Calculated properties

Task: estimate the CCSD(T)//ωB97X-D3(BJ) result for the gas-phase ion-pair formation e⁻ + AsH2(SMe) → AsH(SMe)⁺ + H⁻ + e⁻ (remark: not checked against measurements).
Answer: thermochemical reaction threshold ΔE(0 K) 9.69 eV

Q: What does r2SCAN meta-GGA give for cubic perovskite Cl3CsHg (r2SCAN structure) (remark: without dispersion, so weakly bound layers or chains may lie too far apart; its Fermi surface is small, so slight doping could change this greatly; it has a gap, or nearly one, in some functional, so may be no metal)?
A: The ρλ at constant λ is 778 ×10⁻¹⁶ Ω m².

Q: What does rev-vdW-DF2//r2SCAN+rVV10 give for the reaction HfCp(NMe2)3 → C11H22HfN3* + H* (by C-H scission; HfCp(NMe2)3 = (cyclopentadienyl)tris(dimethylamido)hafnium) at a full inhibitor layer of ethanethiol (bound by EtSH → C2H5S* + ½ H2; 6.1 per nm²), less one molecule per cell, on clean Cu(111) (1.48 nm² cell) (remark: not checked against measurements; the inhibitors move aside, over an unknown barrier)?
A: The TS energy relative to separated reactants is 1.11 eV, the activation barrier from the adsorbed state is 1.69 eV and the shift of the transition-state energy by the inhibitor, inhibited less uninhibited surface, each at its best site is 1.45 eV.

Q: What does r2SCAN+rVV10 give for Si(111) with a full top-site H termination (one H per top Si atom) after adsorbing 3.5 HCl per nm² (1.15 nm² cell) (remark: a rebuilt layer, which a real surface needn't reach)?
A: The mean Bader charge of lifted surface Si bonded to 3 Cl from the added atoms, before modification is 0.67 e and the mean q_Bader(Si) after modification, lifted surface Si bonded to 3 added Cl atoms is 1.93 e.

Q: What does r2SCAN (VASP) give for Sb solute atom at an P lattice site, coherent TB on (111), in boron monophosphide [F-43m] (a rotation twin, charge 0, relative to its site in the bulk) (remark: not checked against measurements)?
A: The site energy ΔE in a hexagonal (h) stacking environment, 1.0 Å from the centre of the planar defect towards the cation-terminated face is -0.127 eV, the relative energy of the site in a cubic-stacked layer 1.6 Å from the fault centre towards the anion-terminated face is -0.034 eV, the E_site at d = 3.6 Å from the fault center (cation-face side, cubic layer) is 0.005 eV, the relative energy of the site in a cubic-stacked layer 4.3 Å from the fault centre towards the anion-terminated face is 0.002 eV and the relative energy of the site in a cubic-stacked layer 6.9 Å from the fault centre towards the anion-terminated face is 0.001 eV.

Task: estimate the transition-state theory on r2SCAN+rVV10 result for the reaction C4H9S* + H2 → BuSH + H* at a full inhibitor layer of butanethiol (bound by BuSH + OH* → C4H9S* + H2O; 2.7 per nm²) on a-TiO2 with a surface OH coverage of 4.1 per nm² (1.46 nm² cell, gas at 10 Pa) (remark: this method missed its lab check on layers' densities and losses; one patch of a glass that a learned potential made).
Answer: Arrhenius E_a of the reaction from the adsorbed state at 250 °C 0.89 eV, log10 A (s⁻¹), reaction from the adsorbed state, 250 °C 10.0, base-10 logarithm of the unimolecular rate constant from the adsorbed state in s⁻¹ at 250 °C 1.4, base-10 logarithm of the reverse rate coefficient in s⁻¹ at 250 °C 11.7, Arrhenius activation energy for product desorption into the gas phase at 250 °C 0.93 eV and log10(ν_des / s⁻¹) of the gaseous product at 250 °C 17.7

Q: What does CCSD(T)//ωB97X-D3(BJ) give for the gas-phase ion-pair formation e⁻ + OEt → C2H5⁺ + O⁻ + e⁻ (parent molecule: ethoxyl radical) (remark: not checked against measurements; a structure keeps a stray imaginary mode)?
A: The thermochemical reaction threshold ΔE(0 K) is 10.58 eV.

Q: What does r2SCAN+rVV10 give for w-AlN:Gd with Gd at 41.7% of cation sites (stress-free, one quasi-random Al28Gd20N48 cell, uniform polarization reversal through the layered hexagonal structure)?
A: The P_s = ΔP/2 along the c axis is 102.2 μC/cm2, the mean displacement of the anion sublattice relative to the cation sublattice is 1.144 Å and the path-averaged dynamical charge of the anion is -2.99 e.